{"formula": "α-cristobalite SiO2(101) with 4.9 single silanols per nm²", "case": "band of the antisymmetric C-H stretch of CH3 bonded to N (mixed with the symmetric C-H stretch of CH3 bonded to C; 2 modes per cell) at the reacting site before the step O-Hf(NEtMe)(OH)2* + H2O → O-Hf(OH)3* + HNEtMe (earlier: Hf(NEtMe)4 binds at O-H and loses NEtMe as HNEtMe, then H2O replaces the grafted group's NEtMe with OH, releasing HNEtMe (twice)), 1.6 nm² cell", "xc": "r2SCAN+rVV10", "remark": "such values missed their lab check in r2SCAN+rVV10", "intensity-weighted band center in the harmonic approximation [cm⁻¹]": 3030, "anharmonic wavenumber ν̃_anh (Morse approximation) [cm⁻¹]": 2900, "harmonic wavenumber after deuteration (H → D) [cm⁻¹]": 2246}
{"formula": "amorphous gallium zinc oxide with an atomic Ga:Zn ratio of 2:1", "case": "Ga atom (bonded to 5 O; 3.49 Å from the defect) at an O vacancy holding one H (charge -1; as H on metal; the missing O was bonded to 3 Ga; nearest metals Ga at 1.2 Å, Ga at 1.8 Å, Ga at 2.8 Å, Ga at 2.9 Å and Zn at 3.5 Å)", "xc": "DFT-r2SCAN", "remark": "not checked against measurements; a learned potential made the glass; metals trap two of the electrons; without the cell's charged background, about 0.2 eV higher per unit of positive charge; with the core hole its sign may differ", "initial-state Ga 1s core-level binding energy shift relative to the Ga average in the defect-free film [eV]": -0.35, "initial-state Ga 1s core-level binding energy shift relative to the same atom in the defect-free structure [eV]": 0.01}
{"formula": "amorphous In-Zn oxide (In:Zn = 5:1)", "case": "O atom (bonded to 1 In and 3 Zn at 1.91 to 2.26 Å), defect-free, quenched sample 3", "xc": "HSE06 on r2SCAN geometries", "remark": "such values missed their lab check; a learned potential made the glass", "¹⁷O C_Q [MHz]": -2.89}
{"formula": "a-InGaZnO (In:Ga:Zn = 10:1:1)", "case": "Ga atom (bonded to 4 O; 3.40 Å from the defect) at an O vacancy with one H 2.5 Å away (charge -1; as H on metal; the missing O was bonded to 3 In and 1 Ga; the metals nearest to the vacant site are Ga at 1.6 Å, In at 2.1 Å, In at 2.2 Å, In at 2.4 Å and In at 3.6 Å)", "xc": "HSE06 on r2SCAN geometries", "remark": "such values missed their lab check; a learned potential made the glass; the structure isn't a minimum in HSE06; metals trap two of the electrons, and in HSE06 such forms are almost never as stable as charge +1", "⁷¹Ga NMR quadrupolar coupling parameter C_Q [MHz]": 13.5}
{"formula": "reaction of Co(CH2CHCH2)(CO)3 with HI to form CoI(CO)3 and CH3CHCH2 in the gas phase", "xc": "r2SCAN-D4 on a saddle from the learned potential OrbMol-v2", "remark": "not checked against measurements; DFT didn't confirm this saddle", "electronic energy of the transition state with respect to the separated reactants, triplet pathway [kJ mol⁻¹]": 140.6}
{"formula": "Pca2_1 HfO2:Ca with 3.12% Ca on the cation sublattice and 1.56% compensating plus 3.12% uncompensated V_O on the O sublattice", "case": "stress-free, one quasi-random Hf31CaO61 cell, uniform polarization reversal with oxygen crossing the cation planes, through Pbcm", "xc": "r2SCAN+rVV10", "average anion displacement relative to the cations [Å]": 0.711, "path-averaged effective charge of an anion [e]": -2.03}
{"formula": "wet-etch step in which aqueous HF2⁻ breaks the Zr-O bond of the ZrO2 cluster model Zr(OH)3-OZr(OH)3", "case": "no further explicit waters, etchant at 1 mol/L, a path on which the metal first binds the new group", "xc": "ωB97M-V/C-PCM//B3LYP-D4", "remark": "this method missed its lab check; the change with temperature is unreliable; the metal has fewer neighbors than in many solids, so may react far more easily than its film; the metal may hold too few waters; with so few waters the barrier may be far off; ωB97M-V's barriers on metals are below measured ones; forms with a further bridge, which can be much lower, were left out", "per-bond log10 TST rate (rate in s⁻¹) for 1 M etchant at T = 80 °C": 1.4}
{"formula": "amorphous Ga-Zn oxide (Ga:Zn = 5:1)", "case": "O atom (bonded to 2 Ga and 1 Zn; 2.85 Å from the defect) at an O vacancy holding two H (charge +2; as one H on metal and a hydroxyl; the missing O was bonded to 3 Ga; nearest metals Ga at 1.6 Å, Ga at 2.6 Å, Ga at 3.0 Å, Ga at 3.3 Å and Ga at 3.3 Å)", "xc": "LAK on r2SCAN geometries", "remark": "such values missed their lab check; a learned potential made the glass", "¹⁷O C_Q [MHz]": -5.44}
{"formula": "amorphous GeSe network", "case": "reaction Ge-Ge + HCl → Ge-Cl + H-Ge of one molecule with one Ge-Ge bond, at the bond with the lowest transition state found", "xc": "r2SCAN+rVV10", "remark": "barely checked against measurements; a learned potential made the glass; probably about 0.2 eV too low, to judge by coupled cluster on molecules; the molecule may have easier ways to react; the attacked bond doesn't fully break", "reaction barrier measured from the molecule's most stable state beside the bond [eV]": 0.67}
{"formula": "zinc-blende InP", "case": "In-site Si neighboring P on the In site, charge +2, spin 1/2, about Cs symmetry, nucleus: Si with 4 P at 2.28 to 2.30 Å, part of the defect, 2.28 Å from the atom with the most spin", "xc": "r2SCAN on HSE06 geometries", "remark": "the isotropic part lacks core polarization", "isotropic ²⁹Si hyperfine parameter A_iso [MHz]": -23.9, "axial spin-dipolar term b of the ²⁹Si A-tensor (A∥ = a_iso + 2b) [MHz]": -3.63}
{"formula": "(0001) surface of α-Al2O3, hydroxylated with 15.3 bridging OH per nm²", "case": "reaction O-Si(SiCl3)Cl2* + H2O → O-Si(SiCl3)Cl(OH)* + HCl (co-reactant's ligand exchange; following O-H* + Si2Cl6 → O-Si(SiCl3)Cl2* + HCl; the grafted Si is bonded to one O and two OH of the surface; SiCl3 = trichlorosilyl), 1.37 nm² cell", "xc": "rev-vdW-DF2//r2SCAN+rVV10", "remark": "r2SCAN+rVV10 missed its lab check on barriers; the saddle may be that of another motion", "energy barrier relative to the adsorbed reactants [eV]": 0.49, "energy of the activated complex with the isolated reactants taken as zero [eV]": -0.25, "E_a,rev from an intermediate [eV]": 0.51, "overall energy barrier including desorption (largest rise from any state to a subsequent one) [eV]": 0.72}
{"formula": "WC", "sg": "P-6m2", "case": "Be dissolved, rich limits set by the pure elements or spontaneous vacancies, ignoring other compounds", "xc": "DFT-r2SCAN", "remark": "this method missed its lab check", "W-rich equilibrium activation enthalpy of diffusion via V_C, with its most stable site as the zero of energy [eV]": 7.80, "equilibrium activation energy for diffusion by the C vacancy mechanism, relative to its most stable site (C-rich limit) [eV]": 8.72}